Q: What does r²SCAN give for an O atom (bonded to 1 In, 1 Ga and 1 Zn; to 1 In, 1 Ga and 2 Zn without the defect; 2.10 Å from the defect) at an O vacancy holding one H (charge -1; as H on metal; the missing O was bonded to 1 In, 1 Ga and 2 Zn; nearest metals Zn at 1.6 Å, In at 1.6 Å, Zn at 2.1 Å, Zn at 2.4 Å and Ga at 2.9 Å) in amorphous indium gallium zinc oxide with an atomic ratio of In:Ga:Zn = 1:1:4 (remark: not checked against measurements; a learned potential made the glass; it may ionize in a larger cell; metals trap two of the electrons, and in HSE06 such forms are almost never as stable as charge +1; without the cell's charged background, about 0.2 eV higher per unit of positive charge; with the core hole its sign may differ)?
A: The initial-state O 1s core-level shift (CLS) from the mean O binding energy in the defect-free film is -0.40 eV and the O 1s binding energy shift without final-state effects, relative to the same atom in the absence of the defect is -0.24 eV.

Q: What does r²SCAN give for Rh (Fm-3m) (under a constant hydrostatic pressure of 4 GPa, in shear on (111) along [11-2], other stresses relaxed, stress and strain counted from the hydrostatic state)?
A: The true shear stress τ at γ = 1.4% is 2.08 GPa, the true shear stress τ at γ = 3.5% is 4.98 GPa, the true shear stress τ at γ = 7% is 9.07 GPa, the true shear stress τ at γ = 10.5% is 11.9 GPa, the true shear stress τ at γ = 12.2% is 12.7 GPa and the true shear stress τ at γ = 14% is 13.0 GPa.

Q: What does r²SCAN+rVV10 give for the band of the Si-O stretch of OH bonded to Si (mixed with the motion of the slab's own bonds; the lower in wavenumber of 2 such; one mode per cell) at the reacting site before the step O-H* + Si2Cl6 → O-Si(SiCl3)Cl2* + HCl (SiCl3 = trichlorosilyl) on a-SiO2 with 4.1 surface OH sites per nm² (1.5 nm² cell) (remark: one small patch, and a learned potential made the glass; less sure, as it couples to atoms that were held)?
A: The proportion of the band due to the named motion is 60 %.

Q: What does GGA-PBEsol give for Hf0.5Zr0.5O2 doped with 12.5% W (cation-site basis) in the polar orthorhombic Pca2_1 phase, with 6.25% cation vacancies (cation-site basis) as charge compensation (stress-free, one quasi-random Zr14Hf12W4O64 cell) (remark: not checked against measurements; the polar phase is strongly distorted)?
A: The cell length a is 5.402 Å, the lattice constant b is 4.982 Å and the c-axis lattice parameter is 5.090 Å.

Q: What does r²SCAN ΔSCF on r²SCAN+rVV10 geometries give for a C atom (in C10H8Co; bonded to H, 2 C and Co; one of 8 alike) of reacted CoCp2 (split into C10H8Co (on Co) and 2 × H (on Co)) on clean Co(0001) surface (coverage 1.19 per nm²) (remark: not checked against measurements; other products may be lower)?
A: The ΔEB(C 1s) relative to C bound to 4 H in CH4(g), with the adsorbate-free work function φ added to the Fermi-referenced EB is -1.26 eV, the initial-state component of the C 1s XPS chemical shift with respect to C coordinated by 4 H in gaseous CH4, after addition of the adsorbate-free substrate's work function is 2.85 eV and the core-hole screening part of ΔEB(C 1s) relative to C coordinated by 4 H in CH4(g), with the adsorbate-free work function Φ added is -4.11 eV.

Q: What does RPBE on r²SCAN geometries give for the Ge PKA in SiGe (F-43m) (bonded to 4 Si, 144-atom cell at 0 K, kicked along [0.17 -1 0.01], 48° from pointing at a bonded neighbour, on a line that passes 1.6 Å from the Si atom 4.3 Å ahead, one trajectory after a recoil of 18.8 eV) (remark: not checked against measurements)?
A: The stored energy E_stored of the displacement damage after structural relaxation is 5.50 eV.

Task: estimate the r²SCAN result for an O atom (bonded to 2 In, 1 Ga and 1 Zn; 2.96 Å from the defect) at interstitial H (charge -1; as a hydroxyl; nearest metals Ga at 2.4 Å, Ga at 2.5 Å, Zn at 2.8 Å, Ga at 2.9 Å and Ga at 3.1 Å) in amorphous InGaZnO4 (remark: not checked against measurements; a learned potential made the glass; metals trap two of the electrons, and in HSE06 such forms are almost never as stable as charge +1; without the cell's charged background, about 0.2 eV higher per unit of positive charge; with the core hole its sign may differ).
Answer: initial-state O 1s core-level shift (CLS) from the mean O binding energy in the defect-free film 0.15 eV and O 1s binding energy shift without final-state effects, relative to the same atom in the absence of the defect 0.07 eV

Task: estimate the transition-state theory on optB88-vdW//r²SCAN+rVV10 (no better than guessing on published processes) result for the initial uptake of trimethylaluminium with no inhibitor on bare Cu(111) surface versus a methylated amorphous SiO2 surface used to model SiOCH, with 2.8 Si-CH3 and 1.4 OH per nm² (precursor at 10 Pa) (remark: r2SCAN+rVV10 missed its lab check on sticking probabilities; first steps on ideal surfaces, not a film's selectivity; one patch of a glass that a learned potential made; the limits are for a further step that takes 1 s or no time; the slab may have a lower form; this approach missed its lab check on selectivity; uptake on Cu(111) may be too high).
Answer: log10 uptake-rate ratio, Cu(111) over SiOCH, at 150 °C (lower bound) -8.7, log10 uptake-rate ratio, Cu(111) over SiOCH, at 250 °C (lower bound) -7.9, log10 uptake-rate ratio, Cu(111) over SiOCH, at 350 °C (lower bound) -7.1, upper limit of log10 of the uptake rate on Cu(111) over that on SiOCH at 150 °C 0.0, upper limit of log10 of the uptake rate on Cu(111) over that on SiOCH at 250 °C -0.1 and upper limit of log10 of the uptake rate on Cu(111) over that on SiOCH at 350 °C -0.3

Task: estimate the DD-PBE0 result for amorphous indium gallium zinc oxide (In:Ga:Zn = 2:1:2 in atomic ratio) with interstitial oxygen (at a site where it rests at charge 0 as a peroxide ion, with O bonded to Ga at 1.93 Å, In at 2.32 Å, In at 2.50 Å, and O bonded to Ga at 1.99 Å, Zn at 2.05 Å, Fermi level at the conduction band minimum, against ½O2) (remark: a learned potential made the glass; not checked against measurements, and a related check on crystals missed; one site in one model; includes a lasting rearrangement of the glass).
Answer: defect formation energy E^f[X^q] for q = -2 -1.16 eV

Task: estimate the DFT-LDA result for polar orthorhombic (Pca21) Hf0.5Zr0.5O2 with Ga on 9.38% of the cation sites and V on 9.38% of the cation sites (stress-free, one quasi-random Hf13Zr13Ga3V3O64 cell, single domain, axis 1 the long one and 3 along the polarization as counted from fluorite) (remark: not checked against measurements).
Answer: piezoelectric strain constant d33 -4.2 pm/V, piezoelectric strain constant d31 -2.3 pm/V, piezoelectric strain constant d32 -4.2 pm/V, piezoelectric strain constant d15 -0.2 pm/V, piezoelectric strain constant d24 11.0 pm/V and d33,f (clamped film, along c) -5.74 pm/V

Task: estimate the GGA-PBEsol result for anatase TiO2 with 1 Mg for Ti and 1 O vacancy in 12 formula units (lowest arrangement found, stress-free) (remark: the same calculation in r2SCAN+rVV10 missed its lab check; these methods wrongly put other TiO2 phases below rutile).
Answer: energy relative to rutile -61.1 meV per formula unit

Q: What does LAK + defect scattering theory give for a substitutional Cl impurity at the Si site in Hf2Si (I4/mcm) (remark: not checked against measurements)?
A: The Δρ0,avg/c in the dilute limit is 18.5 μΩ cm per at.%.

Q: What does r²SCAN+rVV10 give for the ligand transfer F* + B(CH3)3 → CH3* + BF(CH3)2, which hands CH3 to a top Hf atom (originally bonded to 6 F) on HfF4(100) (1.52 nm² cell)?
A: The carbon-hafnium distance in the transition-state geometry, for the bond that forms is 2.25 Å, the boron-fluorine distance in the transition-state geometry, for the bond that forms is 1.48 Å, the interatomic B-C distance in the activated complex (bond cleaved by the reaction) is 2.29 Å, the interatomic F-Hf distance in the activated complex (bond cleaved by the reaction) is 2.12 Å and the lower bound on the magnitude of the transition-state imaginary frequency is 169 cm^-1.

Q: What does rev-vdW-DF2 give for the reaction TaBr5* + AlH3* → AlH3Br* + TaBr4* on Al-terminated Al3Ta(110)?
A: The Ta–Br distance in the transition state, breaking bond is 2.87 Å, the dTS(Br-Al), forming bond is 3.05 Å, the absolute value of the transition-state imaginary frequency, frozen slab is 59 cm^-1, the net QTAIM charge on the adsorbate in the transition state is -2.79 e and the E_ZPE(TS) − E_ZPE(IS) is -0.04 eV.

Q: What does PBEsol on r²SCAN+rVV10 geometries give for TiO2 (anatase, 8 f.u.) with In on 2 of the Ti sites and 2 Li in interstitial positions (lowest arrangement found, stress-free, space group P1, the ideal anatase cell's axes a ≤ b) (remark: this method missed its lab check)?
A: The high-frequency dielectric constant along a is 5.58, the ε^∞_bb is 5.44 and the clamped-ion dielectric constant in the c direction is 5.29.

Task: estimate the HSE06 on r²SCAN geometries result for an O atom (bonded to 3 Ga; 3.54 Å from the defect) at interstitial H (charge -1; as a hydroxyl; nearest metals Ga at 2.6 Å, Ga at 2.6 Å, Ga at 2.7 Å, Ga at 2.8 Å and Ga at 2.8 Å) in amorphous InGaO_x (In/Ga = 1/5) (remark: such values missed their lab check; a learned potential made the glass; metals trap two of the electrons, and in HSE06 such forms are almost never as stable as charge +1; includes a lasting rearrangement of the glass).
Answer: C_Q(¹⁷O) 4.87 MHz

Q: What does r²SCAN give for the Al-terminated θ-CuAl2(110) / MnP-type NiSi(010) junction (listed from the bottom up, matched at 4:3 surface cells, strained by up to 2.5%, each crystal's close-packed rows turned from the last one's by 13°) (remark: an idealized interface)?
A: The interlayer spacing (between the lower CuAl2 and the upper NiSi) is 1.38 Å, the minimum distance between Al in the bottom CuAl2 layer and Si in the top NiSi layer is 2.63 Å, the minimum distance between Al in the bottom CuAl2 layer and Ni in the top NiSi layer is 2.33 Å, the minimum distance between Cu in the bottom CuAl2 layer and Si in the top NiSi layer is 2.25 Å and the minimum distance between Cu in the bottom CuAl2 layer and Ni in the top NiSi layer is 2.54 Å.

Q: What does scalar-relativistic ωB97M-V give for the Rb + Ag system (two neutral atoms in free space) (lowest electronic state found, relative to the separate atoms) (remark: not checked against measurements)?
A: The pair interaction energy at an interatomic distance of 2.2 Å is 0.642 eV, the pair interaction energy at an interatomic distance of 2.4 Å is -0.451 eV and the pair interaction energy at an interatomic distance of 2.6 Å is -1.050 eV.

Q: What does HSE06-D3(BJ)//r²SCAN+rVV10 give for the etch step (*O)2(*SiH)SiF + HF(g) → (*O)(*SiH)SiF2 + *OH (HF breaking the Si-O back bond; O inserted in two of its back bonds) on Si(100)-2×1 with the dangling bond of every dimer atom saturated by one H (1.18 nm² cell) (remark: r2SCAN+rVV10 missed its lab check on barriers)?
A: The Ea (from the adsorbed state) is 0.99 eV, the saddle-point energy relative to the separated-reactant asymptote is 0.64 eV and the reverse barrier is 1.06 eV.

Q: What does RPBE//r²SCAN+rVV10 give for the reaction SiH2(g) → SiH2* (addition to dangling bonds; the Si atom bridges the two sites) at the two atoms of one dimer (bare Ge and bare Ge) on Ge(001)-(2×1) with all other surface sites capped by H (2.56 nm² cell) (remark: not checked against measurements; a structure isn't fully relaxed)?
A: The overall reaction energy, from the separated reactants to the product is -2.44 eV.

Task: estimate the ωB97M-V/C-PCM//B3LYP-D4 result for the H2O2 + GeHF(SiH3)2 reaction yielding H2O + GeF(OH)(SiH3)2 in water (undissociated molecules at 1 mol/L in pure water, no explicit solvent) (remark: checked against only a few measurements).
Answer: G(products) − G(reactants) at 25 °C -367.8 kJ/mol

Q: What does LAK on r²SCAN geometries give for a Zn atom (bonded to 4 O; 3.56 Å from the defect) at interstitial H (charge -1; as H on metal; nearest metals In at 1.8 Å, Ga at 2.2 Å, Ga at 2.7 Å, Zn at 3.1 Å and In at 3.1 Å) in amorphous In-Ga-Zn oxide (In:Ga:Zn = 1:2:1) (remark: such values missed their lab check; a learned potential made the glass; usually not the lowest form at this charge)?
A: The ⁶⁷Zn quadrupolar coupling constant C_Q is -14.6 MHz.

Task: estimate the r²SCAN result for yttrium- and titanium-doped Pca2_1 HfO2 with the two dopants on 12.5% and 6.25% of the cation sites respectively and 3.12% of the O sites vacant for charge compensation (stress-free, one quasi-random Hf26Y4Ti2O62 cell) (remark: not checked against measurements; the polar phase is strongly distorted).
Answer: VRH bulk modulus 212 GPa and VRH shear modulus 95 GPa

Task: estimate the r²SCAN result for substitutional N on the O site in amorphous Ga-Zn-O (Ga:Zn = 5:1) (charge +1, as N bonded to an O, with O bonded to Ga at 1.85 Å, Zn at 1.95 Å, and N bonded to Ga at 1.89 Å, Ga at 1.90 Å, Zn at 2.18 Å) (remark: a learned potential made the glass).
Answer: length of the O–N bond 1.513 Å, harmonic frequency of the defect's highest localized mode with the host clamped 861 cm^-1, atoms-in-molecules (AIM) charge on that oxygen atom -0.88 e and atoms-in-molecules (AIM) charge on that nitrogen atom -0.95 e